Computed values

Crystal  Space group  Case  Theory  Result  expt.
Dy2Pt5Si2  P4/mmm  -  PET-OMat-S (machine-learned potential)  min. optical phonon freq. at Γ (imag. as negative) 67.80 cm⁻¹  -
monoclinic BaBiO3  C2/m  +3% uniaxial strain along [001]  DFT (r2SCAN)  unit cell dimension a 10.71 Å; unit-cell parameter b 6.086 Å; c 6.401 Å; calculated density 7.793 g/cm^3; average nearest-neighbour interatomic distance 2.275 Å; shortest center-to-vertex distance in the Bi coordination polyhedron 2.129 Å  BaBiO3 (perovskite, C2/m): a = 4.354 Å (pseudo-cubic cell parameter of monoclinic crystal, powder x-ray diffraction, on the paper's own axes); unstrained BaBiO3 (orthorhombic): density = 7.88 g/cm³
C₂F₆Br₅SeTa  Cmc2₁  -  r2SCAN+D3(BJ)  calculated density 3.748 g/cm^3; average nearest-neighbour interatomic distance 1.822 Å; unit cell dimension a 8.505 Å; unit-cell parameter b 14.14 Å; c 11.76 Å; first-shell ⟨d⟩ at the F site 1.326 Å  -
La₂YSbAs  Pmc2₁  same cell size and shape as La₂YSbP  DFT (r2SCAN)  average nearest-neighbour interatomic distance 3.077 Å; mean distance d_avg of the 9 nearest atoms from the As site 3.208 Å  -